Calculated properties

Within HSE06, TaAu3SSe3 (R3m, rhombohedral) is found to have a calculated smallest direct gap of 1.837 eV and a hole mass (harmonic mean over directions) of 0.454 m_e.
Within WC, Ba4AsSe2Br (P2/m) (on the lattice of Ba4AsSe2Cl) is found to have a calculated smallest direct gap of 0.416 eV.
KGaSSe (C2/m) was studied in GW (G0W0 from r²SCAN), where its calculated smallest direct gap equals 2.766 eV.
SnZr2S2Se4 (P3m1, trigonal) was studied in evGW0@r²SCAN, where its calculated smallest direct gap equals 1.948 eV.
POFCl2 (P2_1/c, monoclinic) (6 GPa) was studied in HSE06+D3(BJ), where its calculated smallest direct gap equals 7.353 eV.
Zn4SrS5 (C2/m, monoclinic) was studied in GLLB-SC, where its calculated smallest direct gap equals 2.172 eV.
K2S2O5 (P2_1/m, monoclinic) ((001)-plane biaxial strain: -0.75%) was studied in r2SCAN, where its calculated smallest direct gap equals 3.860 eV.
Within r2SCAN, CaGeIn4O8 (R3m, rhombohedral) is found to have a calculated smallest direct gap of 2.042 eV.